When NiTe2 (P-3m1) is measured, a = 3.869, c = 5.308 Å (melonite, cadmium iodide type) and the density is 7.575 g/cm³ (melonite, X-ray density). 1T-nickel ditelluride (space group P-3m1, no. 164) was studied in rev-vdW-DF2, where its lattice constant a equals 3.864 Å, its c lattice constant equals 5.244 Å, its crystallographic density D$_x$ equals 7.686 g/cm^3 and its mean nearest-neighbour (NN) spacing equals 2.592 Å.